We ran r²SCAN on heavily Br-doped In2O3 (Ia-3) with 2.08% substitution on the O sublattice (9.5×10²⁰ cm⁻³) (periodic neutral impurities, r2SCAN lattice of the undoped host) (remark: the same calculation in HSE06 missed its lab check) and found that its [m_opt(SOC) − m_opt(no SOC)]/m_opt(no SOC) for the rigid-band pristine host with the same number of electrons is 0.0 %.

When I-doped ZnSe (F-43m, 6.9×10²⁰ cm⁻³, 3.12% of Se sites substituted) (periodic neutral impurities, r2SCAN lattice of the undoped host) is calculated with r²SCAN (remark: the same calculation in HSE06 missed its lab check), the [m_opt(SOC) − m_opt(no SOC)]/m_opt(no SOC) for the rigid-band pristine host with the same number of electrons is 0.0 %.

We ran r2SCAN on r2SCAN+rVV10 geometries on Re-doped 2H-MoS2 (P63/mmc) with 4.17% of Mo sites substituted (7.7×10²⁰ cm⁻³) (periodically doped layered bulk, dopants neutral, r2SCAN+rVV10 cell kept as before doping) (remark: the same calculation in HSE06 missed its lab check) and found that its [m_opt(SOC) − m_opt(no SOC)]/m_opt(no SOC) for the rigid-band pristine host with the same number of electrons is 0.0 %.

We ran r²SCAN on GaSb (F-43m) with Sn on 3.12% of the Sb sites (5.5×10²⁰ cm⁻³) (periodic array of neutral dopants, at the undoped r2SCAN+rVV10 lattice) (remark: the same calculation in HSE06 missed its lab check) and found that its change in m_opt with SOC relative to without SOC (undoped host, RBA, matched hole density) is 27 %.

We ran r²SCAN on β-Ga2O3 (C2/m) with P on 1.67% of the Ga sites (6.3×10²⁰ cm⁻³) (periodic array of neutral dopants, site beside 4 O, at the undoped r2SCAN lattice, site symmetry m) (remark: the same calculation in HSE06 missed its lab check) and found that its [m_opt(SOC) − m_opt(no SOC)]/m_opt(no SOC) for the rigid-band pristine host with the same number of electrons is 0.0 %.

When the F-43m phase of InAs with Hg-for-In substitution at 6.25% of the In positions (doping level 1.1×10²¹ cm⁻³) (ordered array of charge-neutral dopants, undoped lattice constants from r2SCAN+rVV10) is calculated with r²SCAN (remark: the same calculation in HSE06 missed its lab check), the change in m_opt with SOC relative to without SOC (undoped host, RBA, matched hole density) is 20 %.

We ran r²SCAN on BN in the cubic F-43m structure with 3.12% of the N atoms replaced by C (2.7×10²¹ cm⁻³) (ordered doping, neutral -43m-symmetry centers, lattice parameters constrained to those of the undoped r2SCAN crystal) (remark: the same calculation in HSE06 missed its lab check; another form is close in energy, and other methods may prefer it) and found that its change in m_opt with SOC relative to without SOC (undoped host, RBA, matched hole density) is 1 %.

When Si-doped InSb (F-43m, 9.0×10²⁰ cm⁻³, 6.25% of In sites substituted) (ordered array of charge-neutral dopants, undoped lattice constants from r2SCAN+rVV10) is calculated with r²SCAN (remark: the same calculation in HSE06 missed its lab check), the [m_opt(SOC) − m_opt(no SOC)]/m_opt(no SOC) for the rigid-band pristine host with the same number of electrons is 1 %.

We ran r²SCAN on the F-43m phase of InP with Hg-for-In substitution at 6.25% of the In positions (doping level 1.2×10²¹ cm⁻³) (ordered array of charge-neutral dopants, undoped lattice constants from r2SCAN+rVV10) (remark: the same calculation in HSE06 missed its lab check) and found that its change in m_opt with SOC relative to without SOC (undoped host, RBA, matched hole density) is 4 %.

We ran r²SCAN on AlP (F-43m) with S on 6.25% of the P sites (1.5×10²¹ cm⁻³) (periodic array of neutral dopants, at the undoped r2SCAN lattice) (remark: the same calculation in HSE06 missed its lab check) and found that its [m_opt(SOC) − m_opt(no SOC)]/m_opt(no SOC) for the rigid-band pristine host with the same number of electrons is 0.0 %.

We ran r²SCAN on Se-doped InSb (F-43m, 2.3×10²⁰ cm⁻³, 1.56% of Sb sites substituted) (ordered array of charge-neutral dopants, undoped lattice constants from r2SCAN+rVV10) (remark: the same calculation in HSE06 missed its lab check) and found that its [m_opt(SOC) − m_opt(no SOC)]/m_opt(no SOC) for the rigid-band pristine host with the same number of electrons is 0.0 %.

We ran r²SCAN on the F-43m phase of BP with Ge-for-P substitution at 6.25% of the P positions (doping level 2.7×10²¹ cm⁻³) (periodic neutral impurities, r2SCAN lattice of the undoped host) (remark: the same calculation in HSE06 missed its lab check) and found that its change in m_opt with SOC relative to without SOC (undoped host, RBA, matched hole density) is 1 %.

We ran r2SCAN on r2SCAN+rVV10 geometries on As-doped 2H-MoTe2 (P63/mmc) with 1.56% of Te sites substituted (4.1×10²⁰ cm⁻³) (periodically doped layered bulk, dopants neutral, r2SCAN+rVV10 cell kept as before doping) (remark: the same calculation in HSE06 missed its lab check) and found that its change in m_opt with SOC relative to without SOC (undoped host, RBA, matched hole density) is -12 %.

When AlP (F-43m) with Se on 1.56% of the P sites (3.8×10²⁰ cm⁻³) (periodic array of neutral dopants, at the undoped r2SCAN lattice) is calculated with r²SCAN (remark: the same calculation in HSE06 missed its lab check), the [m_opt(SOC) − m_opt(no SOC)]/m_opt(no SOC) for the rigid-band pristine host with the same number of electrons is 0.0 %.

We ran r²SCAN on the F-43m phase of ZnSe with Al-for-Zn substitution at 6.25% of the Zn positions (doping level 1.4×10²¹ cm⁻³) (periodic neutral impurities, r2SCAN lattice of the undoped host) (remark: the same calculation in HSE06 missed its lab check) and found that its [m_opt(SOC) − m_opt(no SOC)]/m_opt(no SOC) for the rigid-band pristine host with the same number of electrons is 0.0 %.